Calculated properties

We ran r2SCAN+rVV10 on TiVSe4 (C2/m) and found that its plasma frequency is 2.04 eV, its rms Fermi velocity is 3.63 ×10⁵ m/s, its resistivity times mean free path is 48.5 ×10⁻¹⁶ Ω m², its lowest plasma frequency is 0.92 eV, its highest plasma frequency is 2.45 eV and its resistivity times mean free path along best axis is 33.9 ×10⁻¹⁶ Ω m².
We ran r2SCAN+rVV10 on PbBa4Se5 (I4) and found that its mean Bader basin volume (Ba) is 28.2 Å³, its mean Bader basin volume (Pb) is 29.0 Å³ and its mean Bader basin volume (Se) is 41.4 Å³.
We ran r2SCAN+rVV10 on InBaK2As2 (Pmc21) and found that its plasma frequency is 1.80 eV, its rms Fermi velocity is 4.24 ×10⁵ m/s, its resistivity times mean free path is 67.2 ×10⁻¹⁶ Ω m², its lowest plasma frequency is 0.45 eV, its highest plasma frequency is 2.63 eV and its resistivity times mean free path along best axis is 32.6 ×10⁻¹⁶ Ω m².
When Ba3O2At2 (C2/m) is calculated with r2SCAN shifted to the HSE06 gap with spin–orbit coupling, the refractive index at 589 nm (perpendicular to the bc plane) is 2.02, the refractive index at 589 nm (along b) is 2.09 and the refractive index at 589 nm (along c) is 2.15.